Simulation summary

Compound & Symmetry & Case & Functional & Remark & Result \\
\hline
pseudomorphic Si0.5Ge0.5 on Si(001) & - & Si atom (bonded to 2 Si at 2.36 Å and 1 Ge at 2.47 Å; 2.1 Å from the defect's centre; 0.7 Å into the Si from the interface) at a Ge vacancy (charge -1; spin moment 1 μB; 0.7 Å into the Si0.5Ge0.5 from the interface) in a stack & PBEsol ΔSCF on HSE06 geometries & atoms' shifts narrowly missed their lab check; one small model of the interface; includes a wider rearrangement of the stack; atoms move off their sites; the frozen core made Si's shifts 12% too large in test molecules; includes this model's interface dipole & initial-state part of the Si 2p shift (relative to the mean line inside the Si0.5Ge0.5 without the defect) -0.36 eV; final-state (screening) part of the Si 2p shift (relative to the mean line inside the Si0.5Ge0.5 without the defect) -0.36 eV \\
Si2N2O & Cmc21 & Fe on Si's site, net spin 4 μB at charge 0 and 5 μB at charge -1 & HISS & such values missed their lab check & vertical emission energy if radiative (electron capture at charge 0) 5.08 eV; vertical photoionization energy (electron release from charge -1) 6.96 eV; vertical emission energy if radiative (hole capture at charge -1) 0.47 eV; vertical photoionization energy (hole release from charge 0) 2.35 eV \\
SiH3SiHSiH3 adsorbed on Si-terminated IrSi(011) (axes b < a < c) precovered with 7.6 Si per nm² & - & lateral cell area: 1.57 nm² & rev-vdW-DF2 & - & net Bader charge on the adsorbate 0.08 e; work function change on adsorption -0.10 eV; highest harmonic wavenumber of the adsorbate 2152 cm-1 \\
cubic Y2O3 & Ia-3 & Ge on Y's site, on the Y site with 6 O neighbours at a mean 2.28 Å, net spin 0 μB at charge +1 and 1 μB at charge 0 & HSE06 & one charge is never the lowest (negative U); one vibration describes it poorly; from an extrapolated curve; such values missed their lab check & Huang Rhys factor (charge 0, from the geometry of charge +1) 61 \\
InF3(01-12) & - & ligand transfer F* + CCl4 → Cl* + CFCl3, which hands Cl to a top In atom (originally bonded to 6 F), A = 1.17 nm² per surface cell & r2SCAN+rVV10 & - & zero-point correction to the adsorption energy before reaction 0.02 eV; zero-point correction to the reaction energy (from the separated reactants to the separated products) 0.02 eV \\
dissociation of adsorbed Al(CH3)3 into adsorbed Al(CH3)2 and CH3 on the Al/Co-terminated CoAl(110) surface bearing 3.3 PF3 per nm² & - & lateral cell area: 0.91 nm² & harmonic transition-state theory on r2SCAN+rVV10//rev-vdW-DF2 & the same calculation in rev-vdW-DF2 missed its lab check on clean surfaces' barriers; an adsorbed state may be short-lived; the energy of spin polarization is rev-vdW-DF2's; no saddle, as the path falls straight to the products; the slab's lower magnetic state isn't used; DFT didn't follow the whole path & log10 of the backward rate constant in s⁻¹ (300 °C, per site at unit coverages) -1.3 \\
amorphous In-Ga-Zn-O (In:Ga:Zn = 1:2:1) & - & Zn atom (bonded to 4 O at 1.89 to 2.24 Å), pristine, quenched model 8 & r2SCAN & such values missed their lab check; a learned potential made the glass & quadrupole coupling C_Q of ⁶⁷Zn 30.4 MHz; field-gradient asymmetry η 0.18 \\
polar Pca2_1 Hf0.5Zr0.5O2(001) slab between the Ti faces of two TiN(111) electrodes shorted together & - & 8 cation planes thick, ordered alloy, rock-salt TiN strained to fit the film, single domain, polarization counted from cubic fluorite, with Si in place of all the outermost cations at its top interface, polarized away from the top interface & HSE06 band edges on the r2SCAN+rVV10 line-up & this method missed its lab check; an interface reacted; the film became distorted at an interface & electron barrier (interface that the polarization points away from) 1.96 eV; electron barrier (interface that the polarization points toward) 0.75 eV; hole barrier (interface that the polarization points away from) 3.81 eV; hole barrier (interface that the polarization points toward) 5.02 eV \\
F-terminated Ge(111) (one F per surface Ge atom) & - & etch step H(g) → H (on the site's neighbour Ge), with the surface's Ge-Ge parted (the first reaction of H• near the Ge-Ge back bond of (*Ge)3GeF), 1.25 nm² slab model & r2SCAN+rVV10 & a structure isn't fully relaxed; its k-points omit Γ, so the gap may be too wide & highest occupied level of the slab (before the step, relative to vacuum) -7.42 eV; lowest unoccupied level of the slab (before the step, relative to vacuum) -6.05 eV \\
reaction Ru(CH2CHCHCH2)(PhEt)* + O* → Ru(CH2CHCCH2)(PhEt)* + OH* on Ru(10-15) precovered with 5.9 O per nm² & - & 1.69 nm² cell, PhEt: ethylbenzene & rev-vdW-DF2 & the layer rearranges into a higher form than its reference, and a lower one may exist; the search may have missed a lower arrangement of the layer & C-H distance in the transition state (breaking bond) 1.48 Å; H-O distance in the transition state (forming bond) 1.29 Å; magnitude of the transition state's imaginary frequency (rigid slab) 1644 cm-1; net Bader charge on the adsorbate in the transition state -0.86 e; zero-point correction to the forward barrier -0.15 eV \\
a-Al2O3/a-In3GaZn2O8 stack & - & In atom (bonded to 4 O at 1.98 to 2.20 Å; 3.3 Å from the defect's centre; 6.7 Å into the amorphous In3GaZn2O8 from the other interface) at an O vacancy (charge 0; 6.8 Å into the amorphous In3GaZn2O8 from the interface) in a stack & PBEsol ΔSCF on HSE06 geometries & atoms' shifts narrowly missed their lab check; one small model of the interface; includes a wider rearrangement of the stack; atoms move off their sites & core-level In 3d binding-energy shift (relative to the mean line inside the amorphous In3GaZn2O8 without the defect) 0.11 eV; initial-state part of the In 3d shift (relative to the mean line inside the amorphous In3GaZn2O8 without the defect) 0.14 eV; final-state (screening) part of the In 3d shift (relative to the mean line inside the amorphous In3GaZn2O8 without the defect) -0.03 eV \\
(101) surface of α-cristobalite SiO2 with a single-silanol density of 4.9 nm⁻² & - & C atom (bonded to 3 H and C; one of 4 alike) of intact adsorbed Zr(OEt)4, adsorbed at an areal density of 0.61/nm² & r2SCAN on r2SCAN+rVV10 geometries & - & Bader charge of C (ground state) -0.03 e; Bader charge of C (with the core hole, counting its charge) -1.11 e; adsorbate's gain of Bader electrons with the core hole (which overstates the charge transfer) 0.04; range of the initial-state C 1s shifts over the like atoms (highest less lowest) 0.21 eV \\
short-circuited NiAl(001)/wz-Zn0.67Mg0.33O(0001)/NiAl(001) heterostructure with each electrode terminated by its Al plane & - & 8 cation planes thick, ordered alloy with zigzag chains of the rarer cation, CsCl-type NiAl strained to fit the film, single domain, planes counted from the interface that the polarization points away from & r2SCAN+rVV10 & not checked against measurements; an interface reacted & mean cation Bader charge in cation plane 1 1.29 e; mean cation Bader charge in cation plane 2 1.40 e; mean cation Bader charge in cation plane 3 1.40 e; mean cation Bader charge in cation plane 4 1.40 e; mean cation Bader charge in cation plane 5 1.40 e; mean cation Bader charge in cation plane 6 1.40 e \\
perovskite-type SrZrO3 with 2 Er on the Zr sublattice and 1 vacancy on the O sublattice per 8 formula units & - & most stable configuration found, stress-free, Pm symmetry, pseudocubic setting (a ≤ b ≤ c) & PBEsol on r2SCAN+rVV10 geometries & this method missed its lab check & optical permittivity along a 4.51; optical permittivity along b 4.46; optical permittivity along c 4.46 \\
gas-phase insertion reaction of GeH2 with SiH3N(CH3)2 giving CH3N(CH3)SiH2GeH3 & - & - & ωB97M-V//ωB97X-D3(BJ) & - & Eckart tunneling factor at the highest transition state (100 °C) 1; Eckart tunneling factor at the highest transition state (200 °C) 1; Eckart tunneling factor at the highest transition state (300 °C) 1; Eckart tunneling factor at the highest transition state (400 °C) 1 \\
the gas-phase addition Mo((CH3)3CN)2(N(CH3)2)2 + CH3OH → Mo((CH3)3CNH)((CH3)3CN)(N(CH3)2)2(CH3O) & - & - & transition-state theory with Eckart tunneling on PW6B95-D3(BJ)//ωB97X-D3(BJ) & not checked against measurements; may be far slower at low pressure & log10 of the rate constant in cm³ molecule⁻¹ s⁻¹ (100 °C, high-pressure limit) -22.4; log10 of the rate constant in cm³ molecule⁻¹ s⁻¹ (200 °C, high-pressure limit) -21.1; log10 of the rate constant in cm³ molecule⁻¹ s⁻¹ (300 °C, high-pressure limit) -20.1; log10 of the rate constant in cm³ molecule⁻¹ s⁻¹ (400 °C, high-pressure limit) -19.4 \\
β-Si3N4(0001) with 6.0 NH2 and 6.0 NH per nm² & - & band of the symmetric N-H stretch of weakly hydrogen-bonded NH2 bonded to Si (one mode per cell) at the reacting site after the step N-H* + Hf(NEtMe)4 → N-Hf(NEtMe)3* + HNEtMe, 1.5 nm² cell & r2SCAN+rVV10 & the product may have lower forms & mean length of the stretching bonds 1.011 Å; Cartesian force constant between the bond's two atoms (along the bond) 41.7 eV/Å²; hydrogen-bond length from H to N 2.34 Å \\
gas-phase dissociative electron attachment e⁻ + ZnCl2(SMe2) → ZnCl(SMe2)⁻ (as loosely held pieces) + Cl & - & - & CCSD(T)//ωB97X-D3(BJ) & not checked against measurements & thermochemical threshold energy at 0 K 2.73 eV \\
step SiH3Cl* → SiH2Cl* + H* on Cl-precovered CsCl-type RuSi(110) (Ru/Si termination, 7.2 Cl nm⁻²) & - & lateral cell area: 0.97 nm² & rev-vdW-DF2 & this method missed its lab check on clean surfaces' barriers; the layer rearranges into a higher form than its reference, and a lower one may exist; the surface itself rearranges & activation barrier from the adsorbed reactant 0.33 eV \\
P on Si's site with added H near the interface of SiO2 on the polar faces of 4H-SiC & - & 5.8 Å into the 4H-SiC from interface 1, the Si face, (0001), of 4H-SiC against SiO2 & HSE06 & one site in one model; not checked against measurements & binding energy (positive if bound) relative to a free H atom (charge +1 before and after) -0.79 eV \\
Sn on the Ni site at the (011) twin boundary in MnP-type NiSi & - & 1 solute atom per 0.66 nm² & r2SCAN & not checked against measurements & Rice-Wang change in the work of separation per solute atom (negative if embrittling) (solute left where the cleavage finds it) -2.86 eV; change in the work of separation per area (solute left where the cleavage finds it) -0.69 J/m²; free-surface segregation energy from a substitutional site in bulk NiSi (negative if bound) (solute left where the cleavage finds it) -3.80 eV \\
Rh(CH2CHCH2) adsorbed on Si-terminated MnP-type RhSi(011) (axes b < a < c) precovered with 15.2 Si per nm² & - & 1.58 nm² cell & rev-vdW-DF2 & - & shortest bond from adsorbate Rh to surface Si 2.35 Å; longest Rh-C bond length within the adsorbate 2.31 Å; C-H bond length within the adsorbate 1.09 Å; longest C-C bond length within the adsorbate 1.42 Å \\
wurtzite AlN alloyed with Y at 8.33% of the cation sites & - & (0001) epitaxial film, biaxial strain of -2%, alloy modelled by one Al44Y4N48 SQS, spatially uniform P reversal passing through hexagonal BN-like layers & r2SCAN+rVV10 & - & spontaneous polarization (half the charge switched along c) 137.2 μC/cm²; mean travel of the anions relative to the cations 1.241 Å; effective charge of an anion over its travel -2.93 e \\
α-Al2O3 & R-3c & C on Al's site next to Mg on Al's site, charge +3, C1 symmetry, local vibrational mode: the 2nd highest of 3 & RPBE at r2SCAN's lattice & its lab check passed, but had no case like this; the ground state's spin is unsure & harmonic wavenumber 1334 cm-1 \\